{"compound": "CaY4AgAlBi", "space_group": "Ima2", "system": "neutral Bi monovacancy (V_Bi)", "method": "r²SCAN", "total magnetic moment difference (cell with one vacancy minus perfect cell) [μ_B]": 0.00}
{"compound": "Mg2CdZnTe4", "space_group": "P-42m", "system": "neutral Te monovacancy (V_Te)", "method": "r2SCAN+rVV10", "total magnetic moment difference (cell with one vacancy minus perfect cell) [μ_B]": 0.00}
{"compound": "Y4HfNb2O12", "space_group": "C2/m", "system": "neutral Nb monovacancy (V_Nb)", "method": "r²SCAN", "total magnetic moment difference (cell with one vacancy minus perfect cell) [μ_B]": 1}
{"compound": "Ni3VW2O12", "space_group": "P2/c", "system": "neutral O monovacancy (v_O)", "method": "r²SCAN", "total magnetic moment difference (cell with one vacancy minus perfect cell) [μ_B]": 1.94}
{"compound": "MnTi3O6", "space_group": "R3", "system": "neutral O monovacancy (V_O)", "method": "r²SCAN", "total magnetic moment difference (cell with one vacancy minus perfect cell) [μ_B]": 0.00}
{"compound": "LiLa2NbO6", "space_group": "P21/c", "system": "neutral O monovacancy (V_O)", "method": "HSE", "total magnetic moment difference (cell with one vacancy minus perfect cell) [μ_B]": 0.00}
{"compound": "Sr9Fe5WO21", "space_group": "Cm", "system": "neutral O vacancy", "method": "r2SCAN+U", "total magnetic moment difference (cell with one vacancy minus perfect cell) [μ_B]": 1.73}
{"compound": "MnV2Se3", "space_group": "P63/mcm", "system": "neutral Mn vacancy", "method": "r²SCAN", "total magnetic moment difference (cell with one vacancy minus perfect cell) [μ_B]": 3.59}
{"compound": "YScN2", "space_group": "Pna21", "system": "neutral N monovacancy (V_N)", "method": "r²SCAN", "total magnetic moment difference (cell with one vacancy minus perfect cell) [μ_B]": 0.00}
{"compound": "Ca3Mg2As2Te2", "space_group": "P-3m1", "system": "neutral Te vacancy", "method": "r2SCAN+rVV10", "total magnetic moment difference (cell with one vacancy minus perfect cell) [μ_B]": 0.00}
{"compound": "Fe2GeSi", "space_group": "P4/mmm", "system": "neutral Fe monovacancy (V_Fe)", "method": "r²SCAN", "total magnetic moment difference (cell with one vacancy minus perfect cell) [μ_B]": 0.02}
{"compound": "FeTi6N4", "space_group": "Cmcm", "system": "neutral N vacancy", "method": "r²SCAN", "total magnetic moment difference (cell with one vacancy minus perfect cell) [μ_B]": 0.00}